Calculated properties

Cd3Ga2S6 (R3) was studied in r2SCAN+rVV10, where its incompressibility equals 43 GPa. Within r2SCAN, Sr3N2 (Ia-3) is found to have a modulus of elasticity in shear of 24 GPa and a Young's modulus E of 62 GPa. Tl2BaTe2 (R-3m) was studied in derived from the RPA on the volume (on r2SCAN's orbitals), where its theoretical density from the RPA equilibrium volume equals 6.887 g/cm³. Mo3Si4 (I4/mmm) was studied in the RPA on the bulk modulus (on r2SCAN's orbitals), where its bulk modulus K calculated within the RPA equals 219 GPa. Within r2SCAN+rVV10, Cu2SiSe3(110) (Cc) is found to have a surface formation energy of 0.52 J m⁻². HfCrSi (Pnma) (spin-unpolarized) was studied in r2SCAN, where its volume per atom equals 15.0 A^3/atom. Within r2SCAN+rVV10, Tl3S2 (Pm) is found to have a modulus of elasticity in shear of 9 GPa and a Young's modulus E of 23 GPa. MgCd2S3 (Cmc2_1) was studied in r2SCAN, where its formation energy per atom equals -1.09 eV atom⁻¹.